Computed values

zinc tungstate (ZnWO4) (C2/c); HSE06; calculated direct band gap 4.885 eV
NaPtO6I (P312); r²SCAN; electron effective mass 1.74 m_e
V4CuTe8 (vanadium copper telluride) (F-43m); HSE06; calculated electronic band gap 0.00 eV
AgHg2AlSe2S2 (P1); r²SCAN (remark: doubtful); reciprocal of the direction-averaged inverse hole effective mass 1.169 m_e